Calculated properties

warwickite-type MgFeO(BO₃) by PBEsol, on the structure from r²SCAN+U, of the electrons alone, at long wavelengths → refractive index n (PBEsol) 2.762, PBEsol-calculated refractive-index anisotropy Δn 1.041